First-principles data

When orthorhombic scandium aluminum nitride (Sc2AlN3) (space group Cmcm) is calculated with PET-OMat-S (machine-learned potential), the E_f is -1.63 eV per atom.
When Te substituting for Sb (site 1 of 5) in In4GaSb5 (space group R3m) (6.67% Te) is calculated with DFT (PBE), the unit-cell edge length a is 4.657 Å, the lattice parameter c is 57.04 Å, the average distance from the dopant site to its 4 nearest neighbors is 2.981 Å and the change in average atomic volume is 1.308 %.